Computed values

Formula; Space group; System; Theory; Result
C16H6S6; C2/c; -; r2SCAN+D3(BJ); effective mass of electrons 2.99 mₑ
TaMoRh2; P4/mmm; at 5 GPa; GGA-PBEsol; average DOS within approximately ±0.4 eV of the Fermi level 0.694 states/eV per atom
tetragonal YCo2Ge2; I4/mmm; -; r2SCAN+rVV10; average DOS within approximately ±0.2 eV of the Fermi level 0.502 states/eV per atom
SrSb4O6Br2; I4/mmm; +1.5% biaxial strain in the (001) plane, other dimensions held; PBEsol+D3(BJ); calculated band-gap energy 0.0 eV